Computed values

[r2SCAN+rVV10] trigonal Cs2O [P-31m]: net magnetization = 0.00 μ_B/atom
[r²SCAN] NaGaS2 [C2/c], window: 120 400: maximum phonon frequency ω_max at the Gamma point (no NAC) = 400 cm-1
[r²SCAN] tetragonal SnSbTe [P4/nmm]: spectral width of the hyperbolic region = 0.18 eV, chroma C* = 1, lightness in CIE L*a*b* colour space = 90, CIELAB a* = 1, color coordinate b* = 1, plasma energy (minimum over polarisation directions) = 0.82 eV
[r²SCAN] rhombohedral Ra2AcTaO6 [R-3]: me* = 0.73 m0